DFT results

Q: What does our DFT code (r2SCAN, Freysoldt) give for fourfold-coordinated vacancy adjacent to Ti and Sc in HfO2 at Δμ(O) = −2 eV?
A: The depth of the first electron is 1.74 eV and the correlation energy U is 0.482 eV.

Q: What does HSE06 give for Sn-doped Y2O3 (isolated dopant, Δμ(O) = −3 eV)?
A: The depth of the first electron is 1.31 eV, the relaxation energy of the first electron is 1.44 eV, the optical depth of the first electron is 2.75 eV and the binding energy is 0.000 eV.

Q: What does VASP (HSE06 single points, Freysoldt) give for three-coordinated O vacancy next to Ge and Y dopants in ZrO2 (Δμ(O) = −3 eV)?
A: The depth of the first electron is 1.88 eV, the relaxation energy of the first electron is 1.64 eV, the optical depth of the first electron is 3.52 eV and the binding energy is 1.27 eV.